First-principles data

With rev-vdW-DF2 with HSE06 band edges, we obtain for the point defect Hᵢ in c-indium sesquioxide (μ_i = μ_i(pure element) for every species) (remark: a lower state may be missing; not checked against measurements) a formation energy with Fermi level in mid gap of -1.20 eV and a most stable charge with Fermi level in mid gap of 1 e.

With r²SCAN on HSE06 geometries, we obtain for the point defect Ruᵢ in monoclinic hafnium dioxide (P2₁/c, No. 14) (charge +2, spin 1, about Ci symmetry, nucleus: Hf with 7 O at 2.03 to 2.23 Å, 3.8 Å from the atom with the most spin, mean of 2 alike) (remark: hardly checked against measurements for such a metal; the ground state is unsure; the isotropic part lacks core polarization) an isotropic ¹⁷⁷Hf hyperfine coupling a of 4.00 MHz and an axial ¹⁷⁷Hf hyperfine coupling b (A∥ = a + 2b) of 0.44 MHz.

With ωB97M-V without VV10//ωB97X-D3(BJ), we obtain for gaseous MgCp(NCO) (name: (cyclopentadienyl)(isocyanato)magnesium) (remark: not checked against measurements) a mean static electronic polarizability of 13.7 Å³.

With collision theory for hard spheres 5 Å across, we obtain for the ligand redistribution GaF₃(g) + Al(CH₃)₃(g) → Ga(CH₃)F₂(g) + Al(CH₃)₂F(g) (remark: not checked against measurements; no saddle was found, and the real rate may be far lower; the pair may be trapped as a complex) a log10 of an upper bound on the rate constant in cm³ molecule⁻¹ s⁻¹ (100 °C, high-pressure limit) of -9.5, a log10 of an upper bound on the rate constant in cm³ molecule⁻¹ s⁻¹ (200 °C, high-pressure limit) of -9.4, a log10 of an upper bound on the rate constant in cm³ molecule⁻¹ s⁻¹ (300 °C, high-pressure limit) of -9.4 and a log10 of an upper bound on the rate constant in cm³ molecule⁻¹ s⁻¹ (400 °C, high-pressure limit) of -9.4.

Calculations on Ni₂CaGe₂ (I4/mmm, No. 139) (structure optimized with r2SCAN) with r²SCAN + Boltzmann transport with a constant mean free path (remark: this method missed its lab check; the bands' parts of the mean Hall coefficient nearly cancel, so unequal scattering could change even its sign) yield an ordinary weak-field Hall coefficient at 295 K (negative if electron-like) (field along a) of 0.234 ×10⁻¹⁰ m³/C, an ordinary weak-field Hall coefficient at 295 K (negative if electron-like) (field along c) of 0.862 ×10⁻¹⁰ m³/C and an ordinary weak-field Hall coefficient at 295 K (negative if electron-like) (averaged over directions) of 0.443 ×10⁻¹⁰ m³/C.

Calculations on zinc blende Al0.67Sc0.33N with Ti on 2.08% of the cation sites and C on 2.08% of the anion sites (stress-free, one quasi-random Al31Sc16TiCN47 cell) with HSE06 on r²SCAN+rVV10 geometries (remark: not checked against measurements) yield a highest filled level relative to the wurtzite phase's (aligned at the anions) of -0.07 eV and a lowest empty level relative to the wurtzite phase's (aligned at the anions) of -0.62 eV.

With r²SCAN on r²SCAN+rVV10 geometries, we obtain for a surface Si atom (bonded to 4 Ni and Si, and to N of the adsorbate; level with the adsorbate-free surface's top heavy atom) beside reacted trisilylamine (split into H7NSi3 (on Ni and Si), H (on Si) and H (on Ni)) on pristine (010) facet of Pnma NiSi (smallest lattice constant b) (θ = 0.89 nm⁻²) (remark: the thin slab distorts; the surface is metastable, as it has a lower form; other products may be lower) a Bader charge of Si (ground state) of 0.95 e and a Bader charge of Si (with the core hole, counting its charge) of 0.15 e.

With CCSD(T)//ωB97X-D3(BJ), we obtain for the process e⁻ + Si(NCO)₂ → Si(NCO) + NCO⁻ (dissociative attachment, gas phase) (remark: not checked against measurements) a thermochemical threshold energy at 0 K of 1.17 eV.

Calculations on a Cl atom (bonded to 3 Mo of the surface; one of 2 alike) of reacted AlCl3 (split into AlCl (on Mo) and 2 × Cl (on Mo)) on bare Mo(110) (coverage 0.89 per nm²) with PBEsol ΔSCF on r²SCAN+rVV10 geometries (remark: its lab check passed, but had no case like this; other products may be lower) yield a core-level Cl 2p3/2 binding energy (from the Fermi level, calibrated to one measured line) of 199.51 eV.

Calculations on N trapped at a vacancy of C in TaC (Fm-3m) (N next to 6 Ta) with DFT (r2SCAN) yield a vibrational energy ħω of N in the fixed host (lowest of three modes) of 54 meV, a vibrational energy ħω of N in the fixed host (middle of three modes) of 54 meV and a vibrational energy ħω of N in the fixed host (highest of three modes) of 54 meV.

Calculations on the gas-phase ion-pair formation e⁻ + InF3(PMe3) → InF3⁻ + PMe3⁺ + e⁻ with ωB97M-V//ωB97X-D3(BJ) (remark: not checked against measurements) yield a thermochemical threshold energy at 0 K of 6.93 eV.

Calculations on the point defect Fe_Si in α-quartz silicon dioxide (charge -2, spin 2, about C2 symmetry, nucleus: O with 1 Si at 1.55 Å and 1 Fe at 1.95 Å, 1.95 Å from the atom with the most spin, mean of 2 alike) with hybrid DFT (HSE06) yield a principal ¹⁷O hyperfine value (smallest in size) of -7.47 MHz, a principal ¹⁷O hyperfine value (middle in size) of -9.38 MHz, a principal ¹⁷O hyperfine value (largest in size) of -12.1 MHz and a core-polarization part of the isotropic ¹⁷O hyperfine coupling of 1.41 MHz.